compound & case & method & net spin within the atom's Voronoi cell [electrons] \\
\hline
monoclinic HfO$_{2}$ & complex of the Li interstitial and a Sc-on-Hf substitution, charge +1, spin 1/2, about C1 symmetry, nucleus: Hf with 7 O at 2.03 to 2.27 Å, 2.27 Å from the atom with the most spin & DD-PBE0 on HSE06 geometries & -0.009 \\
zinc blende CSi & vanadium-on-Si substitution, 3C polytype, charge 0, spin 1/2, about D2d symmetry, nucleus: Si with 4 C at 1.89 Å, 4.36 Å from the atom with the most spin, mean of 4 alike & DD-PBE0 on HSE06 geometries & 0.000 \\